- TiAl3C3 [P63/mmc]: DFT (PBE) (remark: doubtful: the average over energy may be far from the value at the Fermi level itself, and can even change the other way) mean density of states in a window of roughly ±0.4 eV centred on E_F 0.222 states/eV per atom
- FeSb2 [Pnnm]: r2SCAN meta-GGA (remark: doubtful) mean density of states in a window of roughly ±0.4 eV centred on E_F 0.456 states/eV per atom, spin polarization P close to the Fermi level -50.06 %
- SnFe2Mn [P4/mmm, No. 123], on the lattice of MnFe2Al: rVV10 mean density of states in a window of roughly ±0.4 eV centred on E_F 0.950 states/eV per atom, spin polarization P close to the Fermi level 34.54 %, maximum local spin moment 2.546 μ_B
- W3ZrHf4C8 [Cm, No. 8], -1.2% biaxial strain in the (001) plane: r2SCAN meta-GGA mean density of states in a window of roughly ±0.4 eV centred on E_F 0.243 states/eV per atom
- Ti2TaNi2Al11 [P4mm], +2% biaxial strain in the (100) plane: DFT (PBE) mean density of states in a window of roughly ±0.4 eV centred on E_F 0.420 states/eV per atom, E_strained − E_unstrained 7.237 meV atom⁻¹, average in-plane stress (σ_xx + σ_yy)/2 (tensile > 0) 3.879 GPa
- TiZr2HfSi4 [Pm, No. 6]: DFT (PBE) (remark: doubtful: the average over energy may be far from the value at the Fermi level itself, and can even change the other way) mean density of states in a window of roughly ±0.4 eV centred on E_F 0.351 states/eV per atom
- Al4Pd3Ag3La2 [Amm2, No. 38]: DFT (PBEsol) mean density of states in a window of roughly ±0.4 eV centred on E_F 0.543 states/eV per atom
- W2MoS9 [Cmmm]: r2SCAN meta-GGA mean density of states in a window of roughly ±0.4 eV centred on E_F 0.548 states/eV per atom
- Sn2Nb [Fddd, No. 70], +2.4% uniaxial strain along [001]: DFT-LDA mean density of states in a window of roughly ±0.4 eV centred on E_F 0.542 states/eV per atom
- FeCa3N3 [P63/m, No. 176], +1% biaxial strain in the (0001) plane: revPBE mean density of states in a window of roughly ±0.4 eV centred on E_F 0.282 states/eV per atom, maximum local spin moment 1.612 μ_B
- α-Sr2VO4 [I4/mmm]: WC mean density of states in a window of roughly ±0.4 eV centred on E_F 0.286 states/eV per atom, spin polarization P close to the Fermi level 77.43 %, maximum local spin moment 0.747 μ_B
- FeCoW2O8 [P2]: DFT (PBE) mean density of states in a window of roughly ±0.4 eV centred on E_F 0.469 states/eV per atom, spin polarization P close to the Fermi level -99.50 %, maximum local spin moment 3.693 μ_B